First-principles data

A surface In atom (bonded to 5 O, and to F of the adsorbate; 0.8 Å below the adsorbate-free surface's top heavy atom; one of 2 alike) beside reacted F2 (split into 2 × F (on In)) on C-type (bixbyite) In2O3(111) without adsorbates (θ = 0.56 nm⁻²) was studied in r2SCAN ΔSCF on r2SCAN+rVV10 geometries (remark: its lab check passed, but had no case like this; other products may be lower), where its core-level In 3d5/2 binding-energy shift (relative to the substrate's own line) equals -0.06 eV, its initial-state part of the In 3d5/2 shift (relative to the substrate's own line) equals -0.25 eV and its final-state (screening) part of the In 3d5/2 shift (relative to the substrate's own line) equals 0.19 eV.

An In atom (bonded to 3 C, and to O of the surface) of intact adsorbed InMe3 on α-quartz SiO2(10-10) bearing 7.6 vicinal Si-OH per nm² (θ = 0.76 nm⁻²) was studied in HSE06 ΔSCF on r2SCAN+rVV10 geometries (remark: not checked against measurements), where its core-level In 3d5/2 binding-energy shift (relative to In bonded to 3 C in gaseous InMe3) equals -0.94 eV.

An In atom (bonded to 3 C, and to N of the surface) of intact adsorbed InMe3 on β-Si3N4 (10-10) facet functionalized with NH2 at 4.5/nm² and NH at 4.5/nm² (θ = 0.76 nm⁻²) was studied in HSE06 ΔSCF on r2SCAN+rVV10 geometries (remark: not checked against measurements), where its core-level In 3d5/2 binding-energy shift (relative to In bonded to 3 C in gaseous InMe3) equals -2.49 eV.